{"compound": "Mn₄MoTi", "space_group": "F4̄3m", "system": "Sc substitutional on Ti (ScTi), 1 in 4", "method": "PET-OMat-S (machine-learned potential)", "substitution energy [eV]": 0.5}